Computed values

Formula	Space group	System	Functional	Remark	Result	expt.
CaZrGa2Pb2	Amm2	-	PET-MAD-S 1.6 (machine-learned potential)	without LO-TO splitting	highest optical phonon frequency at Γ 202 cm^-1	-
Nb2MoSi6	C222	-	PBEsol	-	density of states N(E) averaged over approximately E_F ± 0.4 eV 0.324 states/eV per atom	-
wurtzite aluminum arsenide (10-10)	-	6.9 Å thick film	HSE06@PBE	-	electron affinity (EA) 3.6 eV	AlAs (F-43m): electron affinity = 3.5 eV (300 K)
TaMoN2	P-3m1	(10-10) surface, 9.9 Å film	PBE	-	density of states N(E) averaged over approximately E_F ± 0.2 eV 0.404 states/eV per atom	-